Simulation summary

Compound & System & Theory & Average Mo-C bond distance [angstrom] & Average Mo-N bond distance [angstrom] & Intermolecular d$_{min}$(O···H) [angstrom] & Intermolecular d$_{min}$(C···H) [angstrom] & Closest intermolecular C···C contact [angstrom] \\
\hline
solid Mo(iPr-amd)(C5Me5)(CO)2 & molecular crystal, space group Pnma, 4 formula units per primitive cell & rev-vdW-DF2 & 2.247 & 2.191 & 2.48 & 2.79 & 3.42 \\